Simulation summary

When copper mercury oxide (Cu₂HgO₄) in No. 88 (gap: HSE06) is calculated with r²SCAN with the gap of HSE06, with independent particles, the thickness needed to block 193 nm light to OD 3 is 71 nm, the film refractive index at 193 nm is 1.37 and the 193 nm k value of the film is 1.55.

When copper magnesium tin telluride (Cu₂MgSnTe₄) in No. 121 (temperature: 300, mass of: Te, mass: 79.0) is calculated with Boltzmann equation in r²SCAN, with Te's mass set to 79, the wave-like tunneling fraction of the lattice thermal conductivity at 300 K from the Boltzmann transport equation in r2SCAN with the mass of one element altered is 1.40 %, the four-phonon contribution to the total scattering rate of heat-carrying phonons at 300 K with one element's mass modified (BTE, r2SCAN) is 14.4 %, the κ-weighted median phonon MFP at 300 K with mass substitution on one element (Boltzmann transport, r2SCAN meta-GGA) is 173.6 nm, the a-axis lattice thermal conductivity κ_lat at 300 K with mass substitution on one element (r2SCAN, phonon BTE) is 5.68 W m⁻¹ K⁻¹, the κ_L along b at 300 K (r2SCAN, phonon BTE, modified mass for one element) is 5.68 W m⁻¹ K⁻¹ and the c-axis lattice thermal conductivity at 300 K from the Boltzmann transport equation in r2SCAN with the atomic mass of one element altered is 5.06 W m⁻¹ K⁻¹.

We ran r²SCAN on a (110)-oriented Ruddlesden-Popper Sr₂CoO₄ surface and found that its γ_surf is 0.87 J/m^2.

When magnesium nickel oxide (MgNi₉O₁₀) in No. 2 is calculated with r²SCAN+U, the mass density is 6.46 g/cm³ and the decomposition energy (negative if stable) is 2 meV per atom.